## AlSb (F-43m) with Be on 3.12% of the Al sites (5.4×10²⁰ cm⁻³), periodic array of neutral dopants, at the undoped r2SCAN+rVV10 lattice, no spin-orbit coupling
TASK on r2SCAN geometries results
remark: not checked against measurements
energy of the conduction valley at L relative to the band edge (undoped host): 0.373 eV
change on doping in the energy of the conduction valley at L relative to the band edge: -0.009 eV
energy of the conduction valley at Γ relative to the band edge (undoped host): 0.956 eV
change on doping in the energy of the conduction valley at Γ relative to the band edge: -0.020 eV